Computed values

A Pd dopant on a C site (Pd_C) in 4H-SiC (P6_3mc) (4H polytype, hexagonal (h) C site, neutral, 1e20 defects/cm³, 300 K, relaxation-time approximation) was studied in HSE06 (partly with r2SCAN force constants) + T-matrix and Boltzmann transport (remark: the same calculation in r2SCAN missed its lab check; from a small supercell, whose images affect the defect strongly), where its frequency at which the cumulative κ_L reaches 50% of its total equals 2.4 THz and its mean free path below which phonons carry 50% of the heat equals 750 nm.